First-principles data

SevenNet-l3i5 (machine-learned potential) gives SrIrZn$_2$ (R3m, rhombohedral) (biaxial ε$_∥$ = -1.5%, (0001) plane) (remark: without LO-TO splitting) an ω$_{max}$(Γ) of 233 cm^-1. r2SCAN-L gives MoHf$_2$S$_6$ (R$\bar{3}$, rhombohedral) a N(E) within ~0.2 eV of E$_F$ of 0.402 states/eV per atom, a near-E$_F$ spin polarization of 99.74 % and a maximum site-projected spin moment of 1.672 μB. PBEsol gives Ta2PdRu5Si4 (I4/mmm) a transverse elastic wave velocity in the polycrystal of 2.903 km/s and a Debye temperature from elastic constants of 406.9 K. HSE06 predicts that HfNb3Ta4Ge4 (Amm2) has a formation energy per atom of -0.50 eV per atom.